First-principles data

## Si(100)-(2×1), with one Cl on each dimer atom, etch step Cl2(g) → Cl (held as an anion, near the surface but with no covalent bond to it) + Cl (on the site's own Si and its neighbour Si), with the surface's Si-Si (the named bond) parted (the first reaction of Cl2 near the Si-Si dimer bond of (*Ge)(*Si)(*SiCl)SiCl; Ge in place of one of the site's Si neighbours), 1.18 nm² cell
transition-state theory on RPBE//r²SCAN+rVV10 results
remark: r2SCAN+rVV10 missed its lab check on barriers; another bond may react more easily
log10 r (r in s⁻¹ per free site) from the gas phase at 1 Torr, 25 °C: -19.8
log10 r (r in s⁻¹ per free site) from the gas phase at 1 Torr, 250 °C: -10.2
log10 r (r in s⁻¹ per free site) from the gas phase at 1 Torr, 600 °C: -5.0

## amorphous SiO₂ with an areal fluorine density of 4.1 atoms/nm², etch step (*O)2SiF2 + HF(g) → (*O)SiF3 + *OH (HF breaking the Si-O back bond), at the Si that starts bonded to F at 1.56, F at 1.58, O at 1.60 and O at 1.61 Å, whose 1.61 Å bond breaks, 1.45 nm² cell
transition-state theory on r²SCAN+rVV10 results
remark: this method missed its lab check on barriers; one patch of a glass that a learned potential made; one site of one small amorphous model; the surface is metastable, as it has a lower form
log₁₀ of the barrier-crossing rate (s⁻¹ per free site) from the gas phase at 25 °C and 1 Torr: -8.9
log₁₀ of the barrier-crossing rate (s⁻¹ per free site) from the gas phase at 250 °C and 1 Torr: -4.1
log₁₀ of the barrier-crossing rate (s⁻¹ per free site) from the gas phase at 600 °C and 1 Torr: -1.5
base-10 logarithm of the first-order rate constant in s⁻¹ for reaction of the adsorbed reactant at 25 °C: -4.5
base-10 logarithm of the first-order rate constant in s⁻¹ for reaction of the adsorbed reactant at 250 °C: 2.4
base-10 logarithm of the first-order rate constant in s⁻¹ for reaction of the adsorbed reactant at 600 °C: 6.1